wolframite-type ZnMoO4
functional: HSE06
shortest distance from Mo to its first shell of neighbours: 1.756 Å
longest distance from Mo to its first shell of neighbours: 1.872 Å

Ba1 Mo2 O8 Sr1 (Pm)
functional: HSE06
shortest distance from Mo to its first shell of neighbours: 1.733 Å
longest distance from Mo to its first shell of neighbours: 1.782 Å